Calculated properties

Calculations on wurtzite BeO (P63mc) (face: (1 0 0), atoms: as cut) with a search for surface states (r2SCAN) yield a theoretical portion of the bandgap spanned by surface states of 4.22 eV, a theoretical extent of occupied surface states into the band gap of 0.61 eV and a theoretical extent of unoccupied surface states into the band gap of 3.61 eV.

With a search for surface states (r2SCAN+rVV10), we obtain for Ag₂ZnGeTe₄ (I-4, no. 82) (remark: may differ on a face or cut of like energy; a learned potential puts a cut that couldn't be used 0.06 J/m² lower; a narrow gap among heavy atoms, without spin-orbit coupling) a theoretical portion of the bandgap spanned by surface states of 0.43 eV.

Calculations on Ag₂HgSiTe₃Se (P1, no. 1) with a search for surface states (r2SCAN+rVV10) (remark: a learned potential puts a cut that couldn't be used 0.07 J/m² lower) yield a theoretical portion of the bandgap spanned by surface states of 0.08 eV, a theoretical extent of occupied surface states into the band gap of 0.08 eV and a theoretical extent of unoccupied surface states into the band gap of 0.00 eV.

With a search for surface states (r2SCAN), we obtain for orthorhombic lanthanum yttrium oxide (face: (1 2 1), atoms: as cut) a theoretical portion of the bandgap spanned by surface states of 2.58 eV, a theoretical extent of occupied surface states into the band gap of 1.84 eV and a theoretical extent of unoccupied surface states into the band gap of 0.74 eV.

Calculations on ilmenite zinc metastannate (face: (0 1 2)) with a search for surface states (r2SCAN) yield a theoretical portion of the bandgap spanned by surface states of 0.33 eV, a theoretical extent of occupied surface states into the band gap of 0.30 eV and a theoretical extent of unoccupied surface states into the band gap of 0.02 eV.

With a search for surface states (r2SCAN), we obtain for GaGeO3 (P-31m) (face: (0 0 1)) a theoretical portion of the bandgap spanned by surface states of 2.98 eV.

With a search for surface states (r2SCAN), we obtain for Cu₂CdSnTe₄ (I-42m, no. 121) (face: (1 0 2)) (remark: a narrow gap among heavy atoms, without spin-orbit coupling) a theoretical portion of the bandgap spanned by surface states of 0.00 eV, a theoretical extent of occupied surface states into the band gap of 0.00 eV and a theoretical extent of unoccupied surface states into the band gap of 0.00 eV.